Computed values

Formula, Case, Method, Remark, Energy relative to AbC AccA stacking [meV per unit cell], vdW gap d_vdW (atomic plane to atomic plane) [Å]
a bilayer of GaSe-type GaInS2 (S-In-Ga-S from the bottom) on SnSe2 midway between AbC AccA and AbC BaaB stacking, "sites lettered from the bottom, anions in capitals, strained to a common lattice", optB86b-vdW, not checked against measurements; sensitive to the choice of valence shells, 17.15, 3.157